Relaxed structures from a DFT study of SiClI adsorbed on Mo/Si-terminated tetragonal MoSi2(110)

They can include metastable forms and reference structures, such as a clean host or a free molecule. Learned potentials proposed many of the starting structures, and made any amorphous part.

A slab (ClIMo28Si57), relaxed in rev-vdW-DF2 with the first 42 atoms held:
87
Lattice="12.0174 0 0 -6.0044 10.4182 0 0 0 22.5" pbc="T T F"
Si 10.746 0.245 6
Mo 8.155 0.744 6
Si 5.564 1.243 6
Si 3.021 1.733 6
Mo 0.43 2.232 6
Si 9.857 2.732 6
Si 7.314 3.222 6
Mo 4.723 3.721 6
Si 2.132 4.22 6
Si -0.411 4.71 6
Mo -3.002 5.209 6
Si 6.424 5.708 6
Si 3.881 6.198 6
Mo 1.29 6.697 6
Si -1.301 7.197 6
Si -3.844 7.686 6
Mo 5.583 8.186 6
Si 2.992 8.685 6
Si 0.449 9.175 6
Mo -2.142 9.674 6
Si -4.733 10.173 6
Mo 0 0 8.274
Si 9.426 0.499 8.274
Si 6.884 0.989 8.274
Mo 4.293 1.488 8.274
Si 1.702 1.988 8.274
Si -0.841 2.477 8.274
Mo 8.585 2.977 8.274
Si 5.994 3.476 8.274
Si 3.451 3.966 8.274
Mo 0.86 4.465 8.274
Si -1.731 4.964 8.274
Si 7.744 5.454 8.274
Mo 5.153 5.953 8.274
Si 2.562 6.452 8.274
Si 0.019 6.942 8.274
Mo -2.572 7.441 8.274
Si 6.854 7.941 8.274
Si 4.312 8.431 8.274
Mo 1.721 8.93 8.274
Si -0.871 9.429 8.274
Si -3.413 9.919 8.274
Mo 8.155 0.742 10.509
Mo 0.43 2.233 10.51
Mo 4.722 3.728 10.503
Mo 9.015 5.199 10.501
Si 6.43 5.713 10.549
Mo 1.291 6.696 10.51
Mo 5.583 8.189 10.509
Si 10.739 0.247 10.562
Si 5.566 1.246 10.591
Si 3.022 1.738 10.589
Si 9.859 2.727 10.555
Si 7.306 3.219 10.551
Si 2.134 4.219 10.559
Si -0.412 4.71 10.558
Si 3.879 6.203 10.556
Si -1.299 7.192 10.589
Si -3.846 7.684 10.591
Si 2.997 8.682 10.561
Si 0.449 9.174 10.578
Mo -2.141 9.676 10.613
Si -4.733 10.175 10.578
Mo 11.995 0.01 12.716
Mo 8.581 2.973 12.698
Mo 0.861 4.463 12.714
Mo 5.156 5.96 12.698
Mo 1.742 8.92 12.715
Si 9.401 0.492 12.819
Si 6.922 0.977 12.81
Mo 4.309 1.584 12.793
Si 1.665 1.993 12.804
Si -0.825 2.477 12.809
Si 5.988 3.525 12.786
Si 3.473 4.019 12.785
Si -1.747 4.909 12.782
Si 7.745 5.407 12.785
Si 2.544 6.452 12.81
Si 0.05 6.933 12.817
Mo -2.589 7.348 12.778
Si 6.818 7.945 12.82
Si 4.336 8.437 12.819
Si -0.8 9.394 12.982
Si -3.492 9.918 12.977
Si -2.123 9.788 14.905
Cl 4.316 1.715 15.272
I -2.68 7.016 15.56
